The etch step (*CH2)(*O)2SiF + H(g) → (*O)2SiF• + *CH3 (H• breaking the Si-C back bond, from the C side; CH2 in place of one of the site's O neighbours) on α-cristobalite SiO2(101) with 4.9 single silanols per nm² (1.63 nm² cell) was studied in transition-state theory on ωB97M-V//r²SCAN+rVV10 with a CCSD(T) cluster correction (remark: this method missed its lab check on barriers; semilocal DFT tends to lower or remove radicals' barriers), where its base-10 logarithm of the forward rate per unoccupied site in s⁻¹, from the gas at 1 Torr, 25 °C equals -21.5, its base-10 logarithm of the forward rate per unoccupied site in s⁻¹, from the gas at 1 Torr, 250 °C equals -10.1 and its base-10 logarithm of the forward rate per unoccupied site in s⁻¹, from the gas at 1 Torr, 600 °C equals -4.1.
The etch step (*Si)GeI3 + HCl(g) → *SiH + GeI3Cl(g) (HCl breaking the last Ge-Si back bond) on Si(111), with one H on each top Si atom (1.15 nm² cell) was studied in transition-state theory on HSE06-D3(BJ)//r²SCAN+rVV10 with a CCSD(T) cluster correction (remark: r2SCAN+rVV10 missed its lab check on barriers; a lower path may exist), where its base-10 logarithm of the forward rate per unoccupied site in s⁻¹, from the gas at 1 Torr, 25 °C equals -41.0, its base-10 logarithm of the forward rate per unoccupied site in s⁻¹, from the gas at 1 Torr, 250 °C equals -22.1, its base-10 logarithm of the forward rate per unoccupied site in s⁻¹, from the gas at 1 Torr, 600 °C equals -11.9, its log10 of the first-order rate constant in s⁻¹ for reaction of the adsorbed reactant at 25 °C equals -35.3 and its log10 of the first-order rate constant in s⁻¹ for reaction of the adsorbed reactant at 250 °C equals -15.1.